Simulation summary

Within r²SCAN, orthorhombic Ga$_4$TiIr$_5$O$_{20}$ (Cmmm) is found to have a ρ$_{calc}$ of 8.52 g cm⁻³, a crystal binding energy relative to isolated atoms of 5.09 eV per atom and a density of states at the Fermi level of 0.214 per eV per atom.
rhombohedral Si$_4$BC$_4$P (R3m) was studied in r²SCAN, where its ΔE$_f$ equals -0.27 eV per atom.
cubic IrCuAl$_2$ (Fm-3m) was studied in r2SCAN+rVV10, where its average volume per atom equals 13.2 Å³/atom.
tetragonal Ta$_8$SiBSb$_4$H$_2$ (I422) was studied in r²SCAN, where its average volume per atom equals 16.7 Å³/atom.
orthorhombic CaY$_2$HfSe$_6$ (Fdd2) was studied in r2SCAN+rVV10, where its surface V_Se formation energy equals 3.92 eV.
perovskite ZnGeO$_3$ (Pnma) was studied in r²SCAN, where its average volume per atom equals 9.3 Å³/atom.
Within r²SCAN, orthorhombic Fe$_8$AuAl (Pmma) is found to have a ρ$_{calc}$ of 8.91 g cm⁻³, a ΔE vs. competing phases of 23 meV/atom, a crystal binding energy relative to isolated atoms of 4.50 eV per atom and a density of states at the Fermi level of 0.58 per eV per atom.
SrLu2Ga2OS6 (P312) was studied in r2SCAN+rVV10, where its ΔE$_f$ equals -1.84 eV per atom.
tetragonal BaIr$_8$Ga$_6$Bi$_2$ (P4/mmm) was studied in r²SCAN, where its B$_0$ equals 116 GPa.
Within HSE06, orthorhombic Ba$_2$(PO$_4$)I (Pbcm) is found to have a computed E$_g$ of 5.29 eV.
Within r2SCAN+rVV10, orthorhombic ordered Ge$_{0.0625}$Si$_{0.9375}$C (Pmm2) is found to have a ΔE$_f$ of -0.28 eV per atom.
rhombohedral Ag$_2$NiO$_2$ (R-3m) was studied in r2SCAN+U, where its total magnetic moment per atom equals 0.00 Bohr magnetons per atom.
G-phase Sc$_6$Co$_{16}$Si$_7$ was studied in r²SCAN, where its ΔE$_f$ equals -0.54 eV per atom.
monoclinic Fe$_2$CoAl$_8$ (C2/m) was studied in r²SCAN, where its total magnetic moment per atom equals 0.00 Bohr magnetons per atom.
Within PBEsol, triclinic LiSr$_2$(SO$_4$)$_2$(OH) (P1) is found to have a total magnetic moment per atom of 0.00 Bohr magnetons per atom.
NaSrScMoO6 (Pc) was studied in HSE06, where its computed minimum vertical gap between the valence and conduction bands equals 3.26 eV and its computed energy gap including spin-orbit interaction equals 3.23 eV.
rhombohedral CaSn$_2$P$_2$ (R-3m) was studied in r²SCAN, where its ρ$_{calc}$ equals 4.58 g cm⁻³, its ΔE vs. competing phases equals -17 meV/atom, its crystal binding energy relative to isolated atoms equals 3.67 eV per atom and its density of states at the Fermi level equals 0.07 per eV per atom.
Within r2SCAN+rVV10, rhombohedral CaAl$_2$As$_2$ (R-3m) is found to have a ΔE$_f$ of -0.82 eV per atom.
Within r²SCAN, monoclinic LaRh$_3$O$_6$ (C2/m) is found to have a total magnetic moment per atom of 0.00 Bohr magnetons per atom.
monoclinic Sr$_4$AgO$_6$ (C2/c) was studied in r²SCAN, where its maximum magnetic moment on an individual atom equals 0.27 Bohr magnetons and its energy of the lowest non-ferromagnetic order relative to the ferromagnetic state equals -3.2 meV per magnetic atom.
Within r²SCAN, monoclinic Ga$_2$AlP$_3$ (Cc) is found to have a B$_0$ of 89 GPa.
Within r²SCAN, the (112) surface of In3GaS6 (I41/amd) is found to have a surface energy per unit area of 0.40 J m⁻².
Within HSE06, monoclinic RbSr$_3$Cu$_{11}$CoO$_{16}$ (Cm) is found to have an average volume per atom of 14.2 Å³/atom.
Within HSE06, monoclinic ordered ZnZr$_{0.5}$Ti$_{0.5}$N$_2$ (Pc) is found to have an average volume per atom of 12.8 Å³/atom.
rhombohedral MgVS$_2$ (R-3m) was studied in r2SCAN+rVV10, where its B$_0$ equals 89 GPa.
Within r²SCAN, rhombohedral Mg$_2$Ni$_3$Cu (R-3m) is found to have a ΔE$_f$ of -0.14 eV per atom.
Within r²SCAN, tetragonal Ti$_8$Pt$_8$GaGe$_4$Si$_3$ (I-4m2) is found to have a total magnetic moment per atom of 0.00 Bohr magnetons per atom.
Within r²SCAN, Zr3Co5Si (P-3m1) is found to have an average volume per atom of 13.9 Å³/atom.
cubic ZrCoNi$_4$ (F-43m) was studied in r²SCAN, where its average volume per atom equals 12.4 Å³/atom.
Within r²SCAN, Zr3GeO8 (I-42m) is found to have a ρ$_{calc}$ of 5.97 g cm⁻³, a ΔE vs. competing phases of 2 meV/atom and a crystal binding energy relative to isolated atoms of 6.91 eV per atom.
Within r2SCAN+rVV10, tetragonal CdBe$_4$Te$_5$ (I-4m2) is found to have a ΔE$_f$ of -0.44 eV per atom.
Within PBEsol, orthorhombic AcZrO$_2$N (Pnma) is found to have a ΔE$_f$ of -2.83 eV per atom.